Calculated properties

* CuYF6 [R-3, #148]: DFT (PBEsol) (remark: without LO-TO splitting) top optical phonon 563 cm⁻¹